DFT results

Within HSE, MnCu3Te4 (space group P-42m) (on the lattice of MnFe3Te4) is found to have a density of states N(E) averaged over approximately E$_F$ ± 0.2 eV of 0.426 states/eV per atom, a degree of spin polarisation around E$_F$ of 12.18 % and a maximum spin magnetic moment on a single atom of 4.063 μB.

La2CoCuSi4 (space group Amm2) was studied in r²SCAN, where its density of states N(E) averaged over approximately E$_F$ ± 0.2 eV equals 0.421 states/eV per atom.

Within LDA (VWN), C (space group I4/mmm) is found to have a density of states N(E) averaged over approximately E$_F$ ± 0.2 eV of 0.435 states/eV per atom and a mean Fermi velocity ⟨v$_F$⟩ of 7.461 10⁵ m/s.

hexagonal TiBaSe$_3$ (under uniaxial strain of +2% in the [0001] direction) was studied in rMS-RPBEl, where its density of states N(E) averaged over approximately E$_F$ ± 0.2 eV equals 0.228 states/eV per atom, its E$_{strained}$ − E$_{unstrained}$ equals 2.260 meV atom⁻¹ and its uniaxial stress σ (positive in tension) equals 1.508 GPa.

Within LDA, InPt$_6$Fe (space group P4/mmm, tetragonal) is found to have a density of states N(E) averaged over approximately E$_F$ ± 0.2 eV of 0.847 states/eV per atom, a degree of spin polarisation around E$_F$ of 0.39 % and a maximum spin magnetic moment on a single atom of 3.079 μB.

Within GGA-PBEsol, Ga$_2$Pd$_4$Mg$_3$ (space group P-3m1, trigonal) ((0001)-plane biaxial strain: -2.4%) is found to have a density of states N(E) averaged over approximately E$_F$ ± 0.2 eV of 0.370 states/eV per atom and a ⟨σ$_∥$⟩ (tension positive) of -6.548 GPa.

Sb$_2$Te$_3$ (space group R-3m, rhombohedral) was studied in HSE06+D3(BJ) (remark: doubtful), where its density of states N(E) averaged over approximately E$_F$ ± 0.2 eV equals 0.208 states/eV per atom.

InV$_2$FeN (space group P4/mmm, tetragonal) (in the unit cell of FeCo$_2$InN) was studied in LDA, where its density of states N(E) averaged over approximately E$_F$ ± 0.2 eV equals 0.854 states/eV per atom, its degree of spin polarisation around E$_F$ equals -16.22 % and its maximum spin magnetic moment on a single atom equals 1.625 μB.